DFT results

Calculations on vanadium monoxide (space group Pmmn, No. 59) with HSE06, on the structure from r2SCAN+U yield a high-frequency dielectric constant ε∞ of 5.52.
With r2SCAN+rVV10, we obtain for CaAgBi (space group P6₃mc, No. 186) a B0 of 53 GPa.
Calculations on RbLa2CuS4 (space group Cmcm) with r2SCAN yield a modulus of rigidity (G) of 26 GPa and an elastic modulus (E) of 67 GPa.
Calculations on the (001) face of tantalum arsenide (space group I4₁md, No. 109) with r2SCAN yield a surface energy per unit area of 2.3 J/m2.
With HSE06, we obtain for PbDy₂Te₄ (space group P2/m, No. 10) (remark: 4f levels left out) a computed direct gap Eg^dir of 1.74 eV and a computed fundamental gap including spin–orbit effects of 1.32 eV.
With PBEsol, with HSE06's band energies, we obtain for AgPN₂ (space group I4̄2d, No. 122) a weighted hole mobility μ(m*_DOS/me)^(3/2) of 160 cm2/V·s and a hole mobility perpendicular to the c axis in a tetragonal, trigonal or hexagonal crystal of 49 cm2/V·s.
Calculations on Cu5MgO8 (space group I-4m2) with r2SCAN+U (remark: without scattering by spins) yield a lattice thermal conductivity along the a axis at 300 K from the Boltzmann transport equation with r2SCAN+U of 14.44 W m-1 K-1, a lattice thermal conductivity along the b axis at 300 K (BTE, r2SCAN+U) of 14.44 W m-1 K-1, a r²SCAN+U Boltzmann transport lattice thermal conductivity κ_lat along [001] at 300 K of 12.15 W m-1 K-1, a lattice thermal conductivity along the most conductive direction at 300 K (BTE, r2SCAN+U) of 14.44 W m-1 K-1 and a r2SCAN+U BTE mean phonon thermal conductivity at 300 K neglecting phonon-isotope scattering of 13.81 W m-1 K-1.
With r2SCAN+rVV10, we obtain for the (0001) face of BiInS₂ (space group R3̄m, No. 166) an ionization potential of 4.6 eV.
Calculations on MgZnTeSe (space group R3m) with HSE06 yield a computed band-gap energy of 2.5 eV.
Calculations on CoSeCl (space group C2/m, No. 12) with r2SCAN+rVV10 yield a V/N of 19 Å³ per atom.
With r2SCAN, we obtain for La2YC (space group P-3m1) a max. atomic moment of 0.65 μB, a μ_0M_s of 0.00 T, an absolute DOS spin polarization at EF of 0.00 % and an energy of the lowest non-ferromagnetic order relative to the ferromagnetic state of -14 meV per magnetic atom.
Calculations on Hf₂O (space group Pnnm, No. 58) with r2SCAN yield a spin polarization of the current (negative for minority spin) of 0.00 %, a minimum plasma frequency over all directions of 2.47 eV, an intraband plasma frequency maximised over crystal directions of 3.69 eV, a ρλ of 25.5 10⁻¹⁶ Ω m², a resistivity–mean free path product along the most favorable axis of 19.4 10⁻¹⁶ Ω m² and a ρλ along the worst axis of 39.4 10⁻¹⁶ Ω m².
Calculations on the (112̄) face of Zr₂RhCu (space group P2₁/m, No. 11) with r2SCAN+rVV10 yield a surface energy per unit area of 1.9 J/m2.
Calculations on SrAlGeF (space group P4/nmm, No. 129) with Boltzmann equation in r2SCAN (remark: without scattering by electrons; metallic, and in good metals electrons carry most of the heat; the lattice part leaves out scattering by electrons, so may be too high) yield a κL,max/κL,min at 300 K (r2SCAN, BTE) of 2.39, a lattice thermal conductivity along the least conductive direction at 300 K (BTE, r2SCAN) of 3.39 W m-1 K-1 and a lattice thermal conductivity (κxx + κyy + κzz)/3 at 300 K in r2SCAN of 6.5 W m-1 K-1.
With r2SCAN, we obtain for Y3GaO6 (space group Cmc21) a largest squared coupling factor of the longitudinal thickness mode of 0.3 %, a d33,max of 2.3 pC/N, a maximum longitudinal piezoelectric stress coefficient of 0.27 C m⁻², a largest thin-film transverse piezoelectric coefficient e31,f of 0.35 C m⁻², a g33,max of 19.2 mV m/N and a max. harvester FoM e31,f²/ε of 1.0 GPa.
Calculations on SrNbO3 (space group Pnma) with r2SCAN yield a vF (rms) of 6.67 10⁵ m/s, a ħω_p,a of 4.69 eV, a plasma frequency for light polarized along b of 4.76 eV and a c-axis plasma frequency of 4.68 eV.